DFT results

## TiWO<sub>5</sub> (Cm, monoclinic), (010) surface plane, thickness t = 5.7 Å
HSE06 hybrid DFT results
ionization potential: 7.93 eV

## Pt<sub>7</sub>Ni (Fm-3m, cubic), neutral oxygen interstitial, supercell size: 32 atoms
PBEsol+DMFT results
largest lasting moment of a d shell in the paramagnet: 0.707 μB
largest instantaneous moment of a d shell: 1.089 μB

## KNa2P (Pmmn), neutral F interstitial, 32-atom cell
r2SCAN meta-GGA results
largest shift of a host atom: 0.542 Å

## BaNiSiGe (Pm)
PET-OMat-S (machine-learned potential) results
remark: doubtful: the reference from which the result counts may be unsound
energy of mixing from BaNiGe2 and BaNiSi2 in the Cmcm structure: 6.595 meV/atom

## KAgF<sub>6</sub> (R-3m, rhombohedral), gold atom occupying a silver lattice site, 1 in every 4 substituted
HSE06 hybrid DFT results
calculated widest gap near the Fermi level: 3.020 eV
calculated gap between filled and empty levels: 3.020 eV

## Rh<sub>2</sub>PtSn (P4/mmm, tetragonal), neutral missing rhodium atom, supercell size: 32 atoms
HSE06 hybrid DFT results
density of states within about 0.4 eV of the Fermi level: 0.527 states/eV per atom

## AgInP<sub>2</sub>Se<sub>6</sub> (P-31c, trigonal), sheet, 1 ML
HSE06+D3 results
mean distance to the nearest neighbour: 2.314 Å
height between the outermost atoms: 3.529 Å
lattice constant a: 6.504 Å

## GeCr<sub>2</sub>VSe<sub>2</sub>S<sub>4</sub> (P1, triclinic)
r2SCAN meta-GGA results
density of states within about 0.4 eV of the Fermi level: 0.286 states/eV per atom
spin polarisation near the Fermi level: 41.41 %
largest spin moment on one atom: 2.990 μB

## Ag<sub>9</sub>Cu (Pmmm, orthorhombic), neutral boron interstitial, supercell of 40 atoms, under copper-rich conditions
r2SCAN meta-GGA results
formation energy: 1.63 eV

## Ru<sub>3</sub>Co<sub>2</sub>Ni<sub>2</sub> (R-3m, rhombohedral), (10-11) surface plane, thickness t = 8.9 Å
DFT (PBEsol) results
net magnetic moment: 0.45 μB per atom

## Y<sub>3</sub>Ru<sub>2</sub>Al<sub>9</sub> (Immm, orthorhombic), neutral missing yttrium atom (17-fold site), supercell size: 42 atoms
TPSS results
density of states within about 0.4 eV of the Fermi level: 0.476 states/eV per atom

## Mg8Ru4AlIn3 (Imm2)
PET-OMat-S (machine-learned potential) results
volume: 19.2 Å³ per atom